Computed values

OFR2 predicts that a copper-on-silver substitution in Ag$_{2}$V$_{3}$S$_{6}$Te [No. 189] (1 out of 6) has a mean density of states in a window of roughly ±0.4 eV centred on E$_{F}$ of 0.467 states/eV per atom.